DFT results

Task: estimate the HSE06 result for SiGe [Pm].
Answer: calculated largest Eg near the Fermi energy 0.911 eV and calculated E_LUMO − E_HOMO 0.911 eV
Experiment gives Si0.5Ge0.5 (alloy, amorphous) an optical gap of 1.45 eV (film, hydrogenated a-Si,Ge:H, about 50 at.% Ge, glow discharge, Tauc plot).

Q: What does r²SCAN give for W₂VN₃ [P6̄m2, hexagonal]?
A: The density of states N(E) averaged over approximately EF ± 0.4 eV is 0.465 states/eV per atom.

Q: What does PBEsol give for the point defect Oᵢ× in RbCsGeF₆ [F4̄3m, cubic] (36-atom supercell, referenced to the pure elements) (remark: doubtful: it includes the strain energy of another functional's geometry)?
A: The defect formation energy is 1.82 eV.

Task: estimate the PET-OMat-S (machine-learned potential) result for a sheet of HfSnSe2S2.
Answer: alloy formation energy referenced to the corresponding HfSnSe₄ and HfSnS₄ sheets 2.637 meV atom⁻¹